Calculated properties

the gas-phase dissociative ionization e⁻ + HfCl3(StBu) → HfCl3 + StBu⁺ (rearranged) + 2 e⁻ by PBE0-D3(BJ)//ωB97X-D3(BJ) (remark: not checked against measurements) -> thermochemical threshold E_th(0 K) 10.22 eV
amorphous Al2O3 with 7.2 OH groups/nm², surface Al atom (bonded to 5 O, and to O of the adsorbate; 2.1 Å below the adsorbate-free surface's top heavy atom) beside intact adsorbed CoCp(CO)2, coverage 0.90 per nm² by PBEsol ΔSCF on r2SCAN+rVV10 geometries (remark: its lab check passed, but had no case like this; one small patch, and a learned potential made the glass; the surface is metastable, as it has a lower form; its calibration, in a metal, may not carry over) -> Al 2p3/2 binding energy (referenced to the vacuum level of the adsorbate-free surface, calibrated to one measured line) 79.71 eV
B1 MgO with 8 substitutional Be on the Mg sublattice per 16-formula-unit supercell, lowest arrangement found, stress-free, space group P1 by r2SCAN+rVV10 (remark: not checked against measurements; the rock-salt cell is probably only metastable; the rock-salt cell is far from its ideal form) -> normalised weight w_O at the valence band edge 0.95, normalized projection of the CBM onto O atoms 0.56, normalized projection of the CBM onto Mg atoms 0.28, normalized projection of the CBM onto Be atoms 0.17
interstitial O in amorphous In-Ga-Zn oxide (In:Ga:Zn = 2:1:3) by HSE06 (relaxed in HSE06) (remark: a learned potential made the glass; not checked against measurements, and a related check on crystals missed) -> standard deviation over sites of the effective correlation energy U 0.34 eV
gas-phase reaction ZrCl3(NMe2) → ZrHCl3 + MeN=CH2 by CCSD(T)//PBE0-D3(BJ) (remark: not checked against measurements; the saddle lies below the separated products) -> ΔH‡_298K for a single step 185.2 kJ/mol
Co(0001) (clean surface), ordered monolayer of the amine C6H7N (R-NH2 → RNH2*, R = phenyl), 3.17 molecules per nm², 1 per cell by rev-vdW-DF2 -> mean number of adsorbate–substrate bonds 1 per molecule, adsorbate–surface N–Co bond length 2.14 Å
cubic ruthenium monoaluminide (RuAl) (Pm-3m), step edge parallel to [001] between (110) terraces, unreconstructed, one layer high, from the vicinal (430) surface with terraces 14.7 Å wide, second lowest-energy edge termination in PBEsol at midway chemical potentials, whose least coordinated atom is Ru with 8 neighbours, with 0.5 fewer Al atoms per period than the crystal and its terraces would have by GGA-PBEsol (remark: the same calculation in r2SCAN+rVV10 missed its lab check; the unreconstructed terrace may be unstable against steps) -> step energy per repeat unit at the midpoint of the pure-element chemical potential limits 1312 meV, E_step per unit length (μ midway between the pure-element limits) 440.7 meV/Å, ledge energy per edge period in equilibrium with a pure ruthenium reservoir 1005 meV, ledge energy per edge period in equilibrium with a pure aluminum reservoir 1619 meV
aluminium nitride (AlN), Zn_Al, in its lowest form at each charge by HSE (remark: not checked against measurements) -> ε(0/-1) − E_VBM at ΔV/V = -1.5% (hydrostatic) 0.904 eV, ε(0/-1) − E_VBM at ΔV/V = +1.5% (hydrostatic) 0.903 eV, ε(0/-1) − E_VBM at -2% biaxial (001) strain 0.962 eV, ε(0/-1) − E_VBM at +2% biaxial (001) strain 0.810 eV, defect level E(0/-1) − E_v in the most stable orientation, uniaxially stressed along [100] to -1% strain 0.920 eV, defect level E(0/-1) − E_v in the most stable orientation, uniaxially stressed along [100] to +1% strain 0.885 eV
the gas-phase dissociative ionization e⁻ + TiCp(NH2) → Ti(NH2)⁺ + Cp + 2 e⁻ by ωB97M-V//ωB97X-D3(BJ) (remark: not checked against measurements; unsure, as CCSD(T) disagrees) -> thermochemical threshold E_th(0 K) 10.55 eV
adsorbate-free Mo (110) facet, surface Mo atom (bonded to 10 Mo, and to 2 Cl and P of the adsorbate; 0.3 Å above the adsorbate-free surface's top heavy atom) beside reacted PCl3 (split into P (on Mo) and 3 × Cl (on Mo)), coverage 0.89 per nm² by RPBE ΔSCF on r2SCAN+rVV10 geometries (remark: its lab check passed, but had no case like this; other products may be lower) -> binding energy of the Mo 3d5/2 photoemission line (zero at the Fermi level, calibrated using one measured line) 227.97 eV, XPS chemical shift of Mo 3d5/2 from the substrate component 0.08 eV
Cl_i in a-In-Zn-O (In:Zn = 5:1), at a site where it rests at charge -1 as a chloride ion, with Cl bonded to In at 2.48 Å, Zn at 2.78 Å, In at 2.83 Å, Fermi level at the conduction band minimum, against ½Cl2 by r²SCAN (remark: a learned potential made the glass; not checked against measurements; one site in one model) -> E^f (q = -1) -1.10 eV
dehydrated amorphous SiO2 surface exposing strained silicon atoms and bearing 1.4 free OH groups per square nanometer, surface Si atom (bonded to 3 O, and to F of the adsorbate; 1.2 Å below the adsorbate-free surface's top heavy atom) beside reacted HfF4 (split into F2Hf (on O) and 2 × F (on Si)), coverage 0.69 per nm² by HSE06 ΔSCF on r2SCAN+rVV10 geometries (remark: its lab check passed, but had no case like this; one small patch, and a learned potential made the glass; the surface is metastable, as it has a lower form; other products may be lower) -> Si 2p3/2 binding energy (referenced to the vacuum level of the adsorbate-free surface, calibrated to one measured line) 108.78 eV, XPS chemical shift of Si 2p3/2 from the substrate component -0.07 eV